Calculated properties

Task: estimate the binary-encounter-Bethe (BEB) theory on G0W0 levels//ωB97X-D3(BJ) result for gaseous SiF3Cl (name: chlorotrifluorosilane) (remark: not checked against measurements).
Answer: rate coefficient for ionization by electron impact (Maxwell–Boltzmann distribution, k_BT_e = 2 eV) 3.5e-17 m³/s, rate coefficient for ionization by electron impact (Maxwell–Boltzmann distribution, k_BT_e = 3 eV) 5.2e-16 m³/s, rate coefficient for ionization by electron impact (Maxwell–Boltzmann distribution, k_BT_e = 5 eV) 5.3e-15 m³/s and rate coefficient for ionization by electron impact (Maxwell–Boltzmann distribution, k_BT_e = 10 eV) 3.9e-14 m³/s

Task: estimate the r²SCAN+rVV10 result for the removal of one surface atom as GeI(g) on initially bare Ge(100), with buckled dimers (p(2×2)), after adsorbing 12.5 I per nm² (1.28 nm² cell) (remark: not checked against measurements; a lower structure may exist; a rebuilt layer, which a real surface needn't reach; an upper bound; may include the layer's own relaxation).
Answer: E_removal (easiest site found, any ligands from the surface) 2.42 eV

Q: What does harmonic transition-state theory on optB88-vdW//rev-vdW-DF2 give for the reaction CH2C(O)CHCO* → CH2C(CH)O* + CO* on Pt(111) (remark: the same calculation in rev-vdW-DF2 missed its lab check on barriers)?
A: The log10(k_f/s⁻¹) at 200 °C is 5.4, the log10(k_f/s⁻¹) at 300 °C is 7.0, the log10(k_f/s⁻¹) at 400 °C is 8.1 and the log10 of the reverse rate constant in s⁻¹ at 300 °C, per site at unit coverages is 1.7.

Q: What does LDA give for antipolar orthorhombic (Pbca) Hf0.5Zr0.5O2 with Ba on 6.25% of the cation sites and compensating vacancies on 3.12% of the O sites (clamped to the polar phase's (001) plane at -2% biaxial strain, in its own lowest orientation, one quasi-random Hf15Zr15Ba2O62 cell) (remark: not checked against measurements)?
A: The relative energy with respect to the ferroelectric Pca2_1 film is -52.6 meV per formula unit.